Calculated properties

Crystal, Case, Functional, Remark, Result
adsorbate-free monoclinic ZrO2(-111), "reaction Hf(NMe2)4 → Hf(NMe2)3* + NMe2* (dissociative adsorption), lateral cell area of 1.33 nm²", HSE06-D3(BJ)//r2SCAN+rVV10, not checked against measurements, "adsorption energy before reaction, E(adsorbed) − E(separated) -3.98 eV; reaction energy relative to the separated reactants -3.53 eV; energy change from the separated reactants to the product, at the best site located -4.36 eV"
amorphous indium gallium zinc oxide with an atomic ratio of In:Ga:Zn = 2:2:1, "O atom (neighbours Ga at 1.80 Å (which has 4 O), Zn at 1.96 Å (4 O), In at 2.16 Å (6 O); H at 2.27 Å; 2.28 Å from the defect) at interstitial H (charge -1; as H on metal; nearest metals In at 1.8 Å, In at 2.0 Å, Ga at 2.8 Å, In at 3.1 Å and Zn at 3.2 Å)", HSE06 on r2SCAN geometries, such values missed their lab check; a learned potential made the glass; usually not the lowest form at this charge, C_Q(¹⁷O) 6.11 MHz; quadrupolar asymmetry parameter ηQ 0.37
vacant Bi site in freestanding monolayer BiOCl, -, r2SCAN+rVV10, the same atoms are lower as another defect; not checked against measurements, neutral-state formation energy with the Bi chemical potential set to elemental solid Bi 7.21 eV
Pt in place of one Ru atom 2.1 Å below the Al/Ru-terminated RuAl(110) surface, -, r2SCAN+rVV10 on rescaled rev-vdW-DF2 geometries, the same calculation in rev-vdW-DF2 missed its lab check on pure metals; the slab may have a lower magnetic state, substitution energy of Pt for Ru relative to bulk Pt and bulk Ru -1.35 eV; energy of the impurity at this site relative to the same kind of site 4.2 Å deep (negative means more stable here) 0.12 eV